HSE06 run on AgIn(CO3)2 [R-3, no. 148] finished: calculated minimum vertical gap between the valence and conduction bands = 4.40 eV, calculated band gap with SOC = 4.26 eV, D_calc = 4.73 g cm⁻³, signed distance to the hull of all other phases (positive above) = -66 meV per atom
r2SCANh run on Zn2Sn2AsP3 [C2] finished: net magnetization = 0.00 μB per atom
r²SCAN run on B2 YIr [Pm-3m] (remark: the magnetic order is undecided) finished: net magnetization = 0.00 μB per atom
r²SCAN run on NdAlO3 [Imma, no. 74] finished: low-frequency dielectric constant = 22.2; vs experiment: NdAlO3 (R-3c): static permittivity = 22.5 (approximate)
HSE06 run on CeTh3O8 [Pmmm, no. 47] finished: calculated minimum vertical gap between the valence and conduction bands = 3.46 eV
r²SCAN run on Ti3Au2B4 [P-3m1, no. 164] finished: net magnetization = 0.00 μB per atom
r²SCAN run on BeAl2Si34C36 [Cm] finished: volume per atom = 10.3 Å^3/atom
a search for other structures (r2SCAN+rVV10, from learned potentials' guesses) run on KRhGa2 [P4/nmm, no. 129] finished: energy of the lowest competing structure found in a search relative to this crystal = -97 meV per atom
r2SCAN+rVV10 run on tetragonal rutile SnO2 finished: calculated band-gap energy = 1.81 eV; vs experiment: band gap = 3.6 eV (tetragonal)
HSE06 run on Sr15PdTi16O48 [I4mm, no. 107] finished: net magnetization = 0.00 μB per atom
r²SCAN run on BeCoRhO4 [P4122], (101) surface, no spin finished: E_vac − EF = 4.57 eV
r²SCAN run on FeGa7(BAs4O16)(AsO4)5 [C2, no. 5] finished: volume per atom = 13.4 Å^3/atom